Simulation summary

RbLiLu₂O₄ [P-6m2] / r2SCANh / computed min. direct gap 4.44 eV / density ρ 6.94 g/cc / energy relative to competing phases 65 meV atom⁻¹
LuCrOSe₂ [C2/m] / r2SCAN / density ρ 7.75 g/cc / energy relative to competing phases 77 meV atom⁻¹ / crystal binding energy relative to isolated atoms 5.16 eV per atom / density of states at the Fermi energy 0.02 per eV per atom
KAg₃HfSe₄ [P-43m] / HSE06 / formation energy from the elements -0.88 eV per atom
LiBeH₃ [P-1] / a fit to the RPA's screening (on r2SCAN's bands) / inverse screening length 1.20 Å⁻¹
Ni₉Sn [P4/mmm] / r2SCAN / density ρ 9.47 g/cc / energy relative to competing phases 32 meV atom⁻¹ / crystal binding energy relative to isolated atoms 4.54 eV per atom / density of states at the Fermi energy 1.06 per eV per atom
NaPtAs [P21/c], no spin / r2SCAN / formation energy from the elements -0.59 eV per atom
Mn2Sn3 [C2/m] / r2SCAN / formation energy from the elements 0.04 eV per atom
Ba₂Mn₃Sb₂O₂ [I4/mmm] / r2SCAN / magnetization M 0.00 μB per atom
WFe₄Al₂Si [P4/mmm] / r2SCAN / formation energy from the elements -0.18 eV per atom
BaPb2CoO5 [I4/mcm] / r2SCAN / magnetization M 0.00 μB per atom
AgFe(SO₄)₂ [C2/m] / r2SCAN / cell volume per atom 12.8 Å³/atom
UNi₂ [Fd-3m] / r2SCAN / density ρ 13.68 g/cc / crystal binding energy relative to isolated atoms 5.13 eV per atom / density of states at the Fermi energy 0.738 per eV per atom [observed: UNi2 (C14, P63/mmc): density = 13.46 g/cm³]
BaGa₂Te₄ [I-4] / r2SCAN+rVV10 / density ρ 5.17 g/cc / energy relative to competing phases 62 meV atom⁻¹ / crystal binding energy relative to isolated atoms 3.48 eV per atom
CuGa₂O₄ (copper(II) gallate) [I4₁/amd] / r2SCAN+rVV10 / modulus of rigidity 74 GPa / Young's modulus E 197 GPa
Fe2CoGa [P-43m] / PBE / magnetization M 1.35 μB per atom [observed: Fe2CoGa (L2_1, Fm-3m): saturation moment per atom = 1.27 μB]
ordered Sn₀.₅Ge₀.₅Se [Pmn2₁] / r2SCAN+rVV10 / formation energy from the elements -0.34 eV per atom